HSE06 ΔSCF on r2SCAN geometries gives an Ag dopant on a Zr site in monoclinic zirconium dioxide (P21/c) (charge -1, atom: Ag with 4 O at 1.96 to 2.04 Å, part of the defect) (remark: such values missed their lab check, which had only other elements) an Ag 3d core-level binding energy shift relative to substitutional Ag on the Zr site in charge state -3 of 4.61 eV.